When Mn substituting for Si at the (113) twin boundary in C54 TiSi2 (one solute atom per 0.72 nm², with a the shortest axis and c the longest) is calculated with r2SCAN (remark: not checked against measurements), the segregation energy from a substitutional site in bulk TiSi2 (negative if bound) (most stable site) is -1.70 eV.